First-principles data

Q: What does DFT (PBEsol) give for TiCrC in P-62m (remark: doubtful: the average over energy may be far from the value at the Fermi level itself, and can even change the other way)?
A: The average DOS within approximately ±0.4 eV of the Fermi level is 0.666 states/eV per atom.

Q: What does DFT (PBEsol) give for Si substituting for Al (next to 6 Al, 3 Co, 4 Ir and 1 Pt) in Ir2Co2PtAl5 in P-1 (1 in 15)?
A: The average DOS within approximately ±0.4 eV of the Fermi level is 0.344 states/eV per atom.

Task: estimate the DFT-LDA result for ScCu3Ga2 in P6_3/mmc.
Answer: average DOS within approximately ±0.4 eV of the Fermi level 0.371 states/eV per atom

Task: estimate the r2SCAN meta-GGA result for Gd substituting for Mo (12-fold site) in Mo3B2 in P4/mbm (1 in 18).
Answer: average DOS within approximately ±0.4 eV of the Fermi level 0.512 states/eV per atom, spin polarization near the Fermi level -1.20 %, net spin magnetic moment per cell 7.153 Bohr magnetons and maximum local spin moment 7.005 Bohr magnetons

Task: estimate the DFT-LDA result for a substitutional phosphorus impurity at the tellurium site (P_Te) (5-fold site) in TaCoTe2 in P2_1/c (1 in 16).
Answer: average DOS within approximately ±0.4 eV of the Fermi level 0.740 states/eV per atom

Task: estimate the DFT (PBEsol) result for a neutral niobium vacancy defect (v_Nb) in Ba3YNb2O9 in P-3m1 (30-atom cell).
Answer: average DOS within approximately ±0.4 eV of the Fermi level 0.720 states/eV per atom

Q: What does r2SCAN meta-GGA give for W substituting for Hf in Ti3Hf2C2N3 in R-3m (1 in 8)?
A: The average DOS within approximately ±0.4 eV of the Fermi level is 0.329 states/eV per atom.

Task: estimate the DFT (PBEsol) result for Pb substituting for Mo (14-fold site) in Mo4Cr3 in Cmmm (1 in 16).
Answer: average DOS within approximately ±0.4 eV of the Fermi level 0.952 states/eV per atom

Task: estimate the HSE06 hybrid DFT result for Mg2CeSi2 in P4/mmm.
Answer: average DOS within approximately ±0.4 eV of the Fermi level 0.265 states/eV per atom, spin polarization near the Fermi level 1.69 % and maximum local spin moment 0.982 Bohr magnetons

Task: estimate the DFT (PBEsol) result for Pt2Cu13 in P-1.
Answer: average DOS within approximately ±0.4 eV of the Fermi level 0.334 states/eV per atom, VRH shear modulus G 57.23 GPa, isotropic Young's modulus in the Voigt–Reuss–Hill (VRH) scheme 155.5 GPa, νH 0.358, longitudinal sound velocity vl (polycrystalline) 4.788 km s⁻¹ and speed of sound (shear waves, polycrystal) 2.249 km s⁻¹

Task: estimate the optB88-vdW result for a substitutional selenium impurity at the tellurium site (Se_Te) (6-fold site) in Nb3Te4 in P6_3/m (1 in 16).
Answer: average DOS within approximately ±0.4 eV of the Fermi level 0.453 states/eV per atom

Task: estimate the HSE06 hybrid DFT result for a substitutional lithium impurity at the tungsten site (Li_W) in hP12-WB2 (1 in 16).
Answer: average DOS within approximately ±0.4 eV of the Fermi level 0.218 states/eV per atom

Q: What does MS0 give for Gd substituting for In in AuIn2 in Fm-3m (1 in 16) (remark: doubtful)?
A: The average DOS within approximately ±0.4 eV of the Fermi level is 0.339 states/eV per atom.

Task: estimate the SCAN+rVV10 result for a neutral Au-on-Sb antisite (next to 2 Co) in Co3AuSb12 in R-3 (32-atom cell).
Answer: average DOS within approximately ±0.4 eV of the Fermi level 0.345 states/eV per atom

Q: What does r2SCAN meta-GGA give for a neutral oxygen vacancy defect (v_O) (next to 2 Ru and 1 W) in NbWRu2O8 in Pmmm (36-atom cell)?
A: The average DOS within approximately ±0.4 eV of the Fermi level is 0.533 states/eV per atom.

Task: estimate the r2SCAN meta-GGA result for Sr4Mg4Ga3Sn in Pm.
Answer: average DOS within approximately ±0.4 eV of the Fermi level 0.568 states/eV per atom and E_mix (ref. SrMgSn and SrMgGa, both Pnma) 6.743 meV/atom

Task: estimate the HISS result for Hf3Rh2Co in P4/mmm (remark: doubtful: a missing or small moment may come from starting with too little spin, or none).
Answer: average DOS within approximately ±0.4 eV of the Fermi level 0.622 states/eV per atom

Q: What does HSE12+SOC give for LaAl2Si2 in P-3m1?
A: The average DOS within approximately ±0.4 eV of the Fermi level is 0.267 states/eV per atom.

Task: estimate the DFT (PBEsol) result for Ti8AgPdZn2 in I4/mmm.
Answer: average DOS within approximately ±0.4 eV of the Fermi level 0.769 states/eV per atom, VRH shear modulus G 54.88 GPa, isotropic Young's modulus in the Voigt–Reuss–Hill (VRH) scheme 144.6 GPa, highest Γ-point phonon frequency of the simulation cell 292.3 1/cm, E_mix (ref. Ti4AgZn and Ti4PdZn, both P4/mmm) 7.197 meV/atom and νH 0.317

Task: estimate the optPBE-vdW result for neutral antisite iron on the platinum sublattice (Fe_Pt) in FeCo2PtN in P4/mmm (30-atom cell).
Answer: average DOS within approximately ±0.4 eV of the Fermi level 0.946 states/eV per atom, spin polarization near the Fermi level -53.89 %, net spin magnetic moment per cell 38.11 Bohr magnetons and maximum local spin moment 2.956 Bohr magnetons

Q: What does HSE06 hybrid DFT give for Sb substituting for Sn in Ag2La4HgSn in Pmmm (1 in 4)?
A: The average DOS within approximately ±0.4 eV of the Fermi level is 0.739 states/eV per atom.

Q: What does DFT (PBEsol) give for a substitutional boron impurity at the carbon site (B_C) (site 6 of 8) in Si3C4 in Imm2 (6.25% B)?
A: The average DOS within approximately ±0.4 eV of the Fermi level is 0.053 states/eV per atom.

Q: What does r2SCAN+SOC give for a substitutional palladium impurity at the yttrium site (Pd_Y) (8-fold site) in Y5Si3 in P6_3/mcm (10% Pd)?
A: The average DOS within approximately ±0.4 eV of the Fermi level is 0.557 states/eV per atom.

Q: What does HSE06 hybrid DFT give for a neutral platinum vacancy defect (v_Pt) in Nb6PtGe in Pm-3 (32-atom cell)?
A: The average DOS within approximately ±0.4 eV of the Fermi level is 0.933 states/eV per atom.